Formula; Space group; Functional; DD-r²SCANH direct–fundamental gap difference Eg,dir − Eg [eV]
monoclinic RbMo2SbO8; #15; DD-r2SCANH with spin-orbit coupling; 0.00
tetragonal Cs3Nb(O2)4; #121; DD-r2SCANH with spin-orbit coupling; 0.13
CaY2Se4; I-42d; DD-r2SCANH with spin-orbit coupling; 0.00
rhombohedral LiYS2; #166; DD-r2SCANH with spin-orbit coupling; 1.11
MgHg3F6; R32; DD-r2SCANH with spin-orbit coupling; 0.26
orthorhombic Pb3TeO4I2; #38; DD-r2SCANH with spin-orbit coupling; 0.36
orthorhombic SrSi6N8; #44; DD-r2SCANH with spin-orbit coupling; 0.42
rhombohedral Ba2AsI; #166; DD-r2SCANH with spin-orbit coupling; 0.00
monoclinic LaICl2; #11; DD-r2SCANH with spin-orbit coupling; 0.00
tetragonal Cs3NbF8; #121; DD-r2SCANH with spin-orbit coupling; 0.01
triclinic Rb3(NO2)Br2; #1; DD-r2SCANH with spin-orbit coupling; 0.17
K4S3Cl2; Pmn21; DD-r2SCANH; 0.04
rhombohedral Li8PbO6; #148; DD-r2SCANH with spin-orbit coupling; 0.10
triclinic Pb5Re2O12; #2; DD-r2SCANH with spin-orbit coupling; 0.09
tetragonal Li2BaSiS4; #121; DD-r2SCANH with spin-orbit coupling; 0.00
triclinic Rb2CdCr2O8·2H2O; #2; DD-r2SCANH with spin-orbit coupling; 0.07